Computed values

V_As–H complex near the interface of Al2O3 with Ga-terminated GaAs(001), 1.7 Å into the GaAs from interface 1, the upper cation-terminated (001) face of GaAs against Al2O3 by HISS (remark: one site in one model; the passivant doesn't stay bonded at the defect; includes a wider rearrangement of the stack; its depth differs with its charge; the same calculation in HSE06 missed its lab check) => (+2/0) charge transition level above the VBM of GaAs 0.55 eV
α-Al2O3(0001) hydroxylated to 15.3 bridging OH/nm², reaction O-H* + SnCl4 → O-SnCl3* + HCl (first ligand exchange), 1.37 nm² cell by rev-vdW-DF2//r²SCAN+rVV10 (remark: r2SCAN+rVV10 missed its lab check on barriers) => transition-state energy above the adsorbed reactants 0.69 eV, ΔE‡ relative to separated reactants -0.58 eV, backward activation energy from the adsorbed product complex 0.31 eV, overall energy barrier including desorption (largest rise from any state to a subsequent one) 0.81 eV
F-modified Cl-Si(111) (originally one Cl on each top Si, 5.2 F/nm² in place of Cl), recoil ejection of SiF from the surface, kick along the outward normal to the group SiF as a whole, which has 3 Si-Si bonds to the surface and whose Si lies 2.06 Å below the highest atom, 1.15 nm² cell at 0 K, one trajectory after a recoil of 7.684 eV by r²SCAN molecular dynamics => restoring force on SiF at 9.41 fs 3.32 eV/Å, restoring force on SiF at 19.96 fs 4.58 eV/Å, restoring force on SiF at 33.5 fs 2.19 eV/Å, restoring force on SiF at 49.78 fs 0.73 eV/Å, restoring force on SiF at 67.86 fs 0.83 eV/Å, restoring force on SiF at 90.69 fs 0.49 eV/Å
COOH adsorbed on Ir(100) by rev-vdW-DF2 => shortest O-Ir distance (adsorbate O, surface Ir) 2.13 Å, shortest C-Ir distance (adsorbate C, surface Ir) 1.99 Å, d_max(O-C) within the adsorbate 1.33 Å, r(O–H) within the adsorbate 0.98 Å
polar orthorhombic ZrO2 (space group Pca2_1) with 6.25% of the cations replaced by Zn and 6.25% by Mo, stress-free, one quasi-random Zr28Zn2Mo2O64 cell, single domain, axis 1 the long one and 3 along the polarization as counted from fluorite by r²SCAN+rVV10 (remark: not checked against measurements) => C11 304 GPa, C22 351 GPa, C33 353 GPa, C23 116 GPa, C13 86 GPa, C12 113 GPa
silicon-rich hydrogenated amorphous silicon nitride (SiN:H) with 13% H (modelled as Si52N56H16), reaction Si-Si + HCl → Si-Cl + H-Si of one molecule with one Si-Si bond, at one 2.43 Å bond picked for a low transition state, with the attacked Si bonded to 3 N and 1 Si, and the leaving Si to 1 H, 2 N and 1 Si at angles of 106°, 110° and 117° to the bond by r²SCAN+rVV10 (remark: not checked against measurements; the glass is a bond-switching model) => energy of the pre-reaction complex relative to the gas-phase molecule and the bare glass -0.46 eV
a free-standing (001) film of 6 cation layers cut from monoclinic (P21/c) Hf0.5Zr0.5O2, Hf and Zr in alternate planes, 2×1 cell, bare, doped with 1 Mg for Hf and 1 O vacancy per 53 Å² cell, dopants in the middle layers by one-shot HSE06 on r²SCAN+rVV10 orbitals and geometries (remark: not checked against measurements; the k-mesh can miss a band edge) => ionization energy of the face with the higher pre-doping vacuum level 8.89 eV, vacuum level minus VBM at the face whose vacuum level was lower before doping 8.11 eV, electron affinity at the face with the higher vacuum level before doping 3.57 eV, electron affinity at the face with the lower pre-doping vacuum level 2.79 eV, calculated VBM–CBM gap (counting any surface states) 5.3 eV
S penetration TS at Al3Ta(110) (Al-terminated), 1.4 S atoms/nm², between its most stable site on the surface and that 2.15 to 5 Å deep by rev-vdW-DF2 (remark: the saddle leads to a state with a displaced host atom) => maximum host-atom displacement 0.82 Å, host deformation energy 3.68 eV
amorphous multicomponent oxide with In, Ga and Zn cations in a mole ratio of 3:2:1, In atom (neighbours O at 2.13, 2.13, 2.14, 2.16, 2.17 and 2.35 Å; nearest metal Ga at 2.98 Å; 2.5 Å from the defect) at interstitial H (charge +1; as a hydroxyl; nearest metals In at 2.5 Å, In at 2.5 Å, In at 2.6 Å, In at 3.1 Å and Ga at 3.3 Å) by DFT-r2SCAN (remark: not checked against measurements; a learned potential made the glass; without the cell's charged background, about 0.2 eV higher per unit of positive charge; with the core hole its sign may differ) => initial-state In 1s binding energy relative to the average for indium in the defect-free film -0.09 eV, defect-induced initial-state shift in the In 1s binding energy of the same atom 0.33 eV
bixbyite yttrium oxide, Ca-Hf pair (CaY–HfY), charge +1, spin 1/2, on the Y site with 6 O at a mean 2.28 Å and the Y site with 6 O at a mean 2.28 Å, about C1 symmetry, nucleus: O with 3 Y at 2.30 to 2.53 Å and 1 Ca at 2.51 Å, with the most spin by r²SCAN on HSE06 geometries (remark: in a test radical the isotropic part was over 25% off the all-electron value) => isotropic ¹⁷O hyperfine constant A_iso -69.8 MHz, electron–nuclear dipolar coupling constant T for ¹⁷O (A∥ = A_iso + 2T) -94.7 MHz
a-Ga-Zn-O (cation ratio Ga:Zn = 2:1), O atom (neighbours Ga at 1.86 Å (which has 4 O), Ga at 1.87 Å (4 O), Zn at 1.98 Å (4 O); 2.4 Å from the defect) at an O vacancy (charge +2; the missing O was bonded to 2 Ga and 1 Zn; nearest metals Zn at 1.7 Å, Ga at 2.2 Å, Ga at 2.6 Å, Ga at 3.1 Å and Zn at 3.1 Å), 1 eV broadening, energy scale calibrated to ZnO's measured peak by r²SCAN with half a core hole (remark: not checked against measurements; a learned potential made the glass; includes a lasting rearrangement of the glass) => maximum cross section σ_max of the sole O K-edge absorption peak 1.53 Mb
rhombohedral bismuth selenide (space group R-3m, #166), Zr dopant on a Bi site (ZrBi) by DFT-HSE06 (remark: a further charge may be stable; this method missed its lab check) => most positive thermodynamically stable charge state 1 e, lower limit of the stable charge states 0.00 e
gaseous Si(NMe2), name: (dimethylamido)silicon by binary-encounter-Bethe (BEB) theory on Hartree-Fock orbitals with an ωB97M-V threshold (remark: this method missed its lab check) => maximum total electron-impact ionization cross section 11.6 Å²
α-Ga2O3:Ce (R-3c) with Ce_Ga on 6.25% of Ga sites, 2.6×10²¹ cm⁻³, periodic array of neutral dopants, at the undoped r2SCAN lattice, no spin-orbit coupling by TASK on r²SCAN geometries (remark: not checked against measurements; dopant states pin the Fermi level, so the carrier count is an estimate; the valence band edge is ill-defined) => doping-induced valence-band-edge shift ΔE_v for the lowest split component (majority spin) -0.085 eV, spectral weight w of the lowest-lying sublevel of the majority-spin valence-band edge 46 %, doping-induced valence-band-edge shift ΔE_v for the second-lowest split component (majority spin) 0.004 eV, share of the valence-band-edge spectral weight in its second-lowest split component (majority spin) 32 %
amorphous In-Zn oxide (In:Zn = 1:5), O atom (bonded to 1 In and 3 Zn; 3.95 Å from the defect) at an O vacancy (charge 0; the missing O was bonded to 2 In and 2 Zn; nearest metals Zn at 1.7 Å, In at 1.9 Å, In at 2.3 Å, Zn at 2.3 Å and Zn at 2.9 Å) by LAK on r²SCAN geometries (remark: such values missed their lab check; a learned potential made the glass; it may ionize in a larger cell) => ¹⁷O quadrupolar coupling constant C_Q 3.01 MHz
thermal ALD of CoSi2 on Co/Si-terminated CoSi2(110) from Co(EtCp)2, then SiH4, doses: 10 Pa for 2 s then 100 Pa for 10 s, with 5 s purges by a mean-field microkinetic model on optB88-vdW//rev-vdW-DF2 (worse than guessing on published processes) (remark: this model missed its lab check; growth from the precursor alone may be false; the model has no sink for the precursor's carbon, so any that stays limits growth; no growth of CoSi2, with solid SiC favoured; that may be false, as this functional puts deposition too far uphill) => net Co GPC at 400 °C 0.00 atoms/nm², net Si GPC at 400 °C 0.00 atoms/nm²
CuAu-ordered GaAlAs2 (space group P-4m2, #115), Pd dopant on a Ga site (PdGa), an ordered alloy, with the pure elements as reservoirs by rev-vdW-DF2 with HSE06 band edges (remark: not checked against measurements) => formation energy for E_F in the middle of the band gap 1.99 eV, ground-state defect charge for E_F − E_V = E_g/2 -1 e
hydroxylated wurtzite ZnO(0001), with 5.6 bridging OH per nm², surface Zn atom (bonded to H and 3 O; 1.0 Å below the adsorbate-free surface's top heavy atom) beside reacted SiH4 (split into SiH3 (on O) and H (on Zn)), coverage 0.92 per nm² by r²SCAN ΔSCF on r²SCAN+rVV10 geometries (remark: its lab check passed, but had no case like this; the slab has an unscreened polarization field; the slab's own field lowers the top's lines by roughly 0.2 eV against the substrate's; other products may be lower) => Zn 2p3/2 BE shift from the substrate signal -0.07 eV, initial-state contribution to the Zn 2p3/2 core-level shift relative to the substrate peak 0.08 eV
Si–N scission reaction between F⁻ and a water-solvated silicon nitride cluster (Si(OH)3-NHSiH3), 4 further explicit waters, etchant at 1 mol/L, associative path by ωB97M-V/SMD//B3LYP-D4 (remark: this method missed its lab check) => ΔG of the product complex vs. separated reactants (25 °C) -10.1 kJ/mol
4H-silicon carbide, Au dopant on a Si site (AuSi), 4H polytype, charge +1, spin 1, on the hexagonal site of Si, about Cs symmetry, nucleus: C with 3 Si at 1.86 Å and 1 Au at 2.12 Å, 3.47 Å from the atom with the most spin by DFT-HSE06 (remark: the ground state is unsure) => carbon-13 contact hyperfine coupling 18.2 MHz, anisotropic ¹³C HFC A_aniso (A∥ = A_iso + 2A_aniso) 17.5 MHz, Voronoi spin population of the atom 0.390 electrons, site-projected net spin of s character (PAW sphere) 0.012 electrons, l = 1 component of the spin population in the atom's PAW sphere 0.209 electrons
zinc-blende ZnTe, As dopant on a Zn site (AsZn), charge +1, no free-carrier scattering, 1e20 defects/cm³ by r²SCAN + T-matrix and Boltzmann transport (remark: this method missed its lab check on dopants that give free carriers; the defect's scattering is probably a little low) => ⟨τ_ph-def⁻¹⟩ at 0.5 THz (IFC perturbation only) 0.73 ns⁻¹, ⟨τ_ph-def⁻¹⟩ at 1 THz (IFC perturbation only) 39 ns⁻¹, ⟨τ_ph-def⁻¹⟩ at 1.5 THz (IFC perturbation only) 63 ns⁻¹, ⟨τ_ph-def⁻¹⟩ at 2 THz (IFC perturbation only) 33 ns⁻¹
Y-for-Ti substitution in amorphous Ti47N33O20, mean over sites by PBEsol on r²SCAN geometries (remark: not checked against measurements; a learned potential made the glass) => substitutional energy with respect to bulk yttrium and bulk titanium 0.72 eV
amorphous multicomponent oxide with In, Ga and Zn cations in a mole ratio of 1:3:2, O atom (of a hydroxyl; neighbours Ga at 1.95 Å (which has 5 O), Ga at 1.99 Å (5 O); H at 0.974 Å; 0.97 Å from the defect) at interstitial H (charge +1; as a hydroxyl; nearest metals Ga at 2.5 Å, Ga at 2.5 Å, Ga at 3.3 Å, Zn at 3.4 Å and Ga at 3.5 Å) by r²SCAN with half a core hole (remark: such values missed their lab check; a learned potential made the glass) => O K-edge XAS onset shift vs. the same atom in the defect-free structure 2.03 eV, O K-edge absorption centroid shift relative to the same atom without the defect 0.76 eV
monoclinic hafnium oxide (space group P2_1/c, #14), W-H pair (W_Hf–H_i), net spin 2 μB at charge +1 and 1 μB at charge 0, in a metastable form at charge +1 by DFT-r2SCAN (remark: the spin is unsure; a lower electronic state was found; the carrier changes its orbital on the way; one vibration describes it poorly; from an extrapolated curve; such barriers missed their lab check, and real ones can be far lower) => ΔE_b for e⁻ capture (Marcus), initial charge state +1 0.04 eV